Calculated properties

SiGe (Pmma) | hybrid DFT (HSE06) | E − E(P4322 ordering) -0.093 meV/atom